Simulation summary

solid Ti(C11H19N2)3(C2H2N3) (C11H19N2 has SMILES CC(C)(C)c1cc(C(C)(C)C)[n-]n1, C2H2N3 has SMILES c1nc[n-]n1), molecular crystal, space group P21/c, 4 formula units per primitive cell
functional: r2SCAN+rVV10//rev-vdW-DF2
remark: the same calculation in rev-vdW-DF2 missed its lab check on differences between like compounds
vibrationless sublimation energy Δ_subE at 0 K: 186.3 kJ/mol
subl. enthalpy (298 K, ΔE_static − 2RT approximation): 181.4 kJ/mol

a-Ga-Zn-O (cation ratio Ga:Zn = 2:1), Ga atom (neighbours O at 1.80, 1.82, 1.86 and 1.88 Å; nearest metal Zn at 2.72 Å; 4.77 Å from the defect) at an O vacancy holding one H (charge 0; as H on metal; the missing O was bonded to 2 Ga and 2 Zn; nearest metals Ga at 1.8 Å, Ga at 2.0 Å, Zn at 2.1 Å, Zn at 2.7 Å and Zn at 2.8 Å)
functional: HSE06 on r2SCAN geometries
remark: not checked against measurements; a learned potential made the glass; this method's Ga and In couplings were 30 to 70% too small in two measured radicals; the isotropic part lacks core polarization; this form is never the stable one in HSE06
⁶⁹Ga isotropic hyperfine coupling constant: 51.9 MHz
smallest-magnitude principal value of the ⁶⁹Ga hyperfine tensor: 50.0 MHz
⁶⁹Ga hyperfine principal value (intermediate in magnitude): 50.5 MHz
gallium-69 principal hyperfine parameter A of largest magnitude: 55.2 MHz

monoclinic zirconia (#14), Mg-vacancy pair (MgZr–VO), charge -1, spin 1/2, on the O site with 3 Zr at a mean 2.09 Å, about C1 symmetry, nucleus: Zr with 6 O at 2.04 to 2.26 Å, with the most spin
functional: HSE06
remark: not checked against measurements
e²qQ/h (⁹¹Zr): -48.1 MHz
η_EFG: 0.59

the gas-phase protolysis AlF3 + CH3C(O)OH → Al(CH3C(O)O)F2 + HF
functional: transition-state theory with Eckart tunneling on ωB97M-V//ωB97X-D3(BJ)
remark: this method missed its lab check on rates; in ωB97M-V at 300 °C it's limited by collisions, so only an upper bound; overstated, as the saddle lies below the reactants; the pair may be trapped as a complex
high-pressure-limit log₁₀(reaction efficiency per collision) at 100 °C: 0.0
high-pressure-limit log₁₀(reaction efficiency per collision) at 200 °C: 0.0
high-pressure-limit log₁₀(reaction efficiency per collision) at 300 °C: -0.3
high-pressure-limit log₁₀(reaction efficiency per collision) at 400 °C: -0.7